Calculated properties

* ScF3(100) at its fivefold site, top Sc atom (originally bonded to 5 F) carrying 2 C2H5 (the surface has 2 F fewer), 1.62 nm² cell: r2SCAN+rVV10 (remark: includes a rearrangement of the surface) Bader charge q of the scandium atom 2.14 e, overall QTAIM (Bader) charge of the ligands -1.06 e, displacement of the Sc atom toward the vacuum 0.03 Å, shortest scandium–surface bond length 2.02 Å, CN of Sc to the surface (remaining bonds, excluding ligands) 4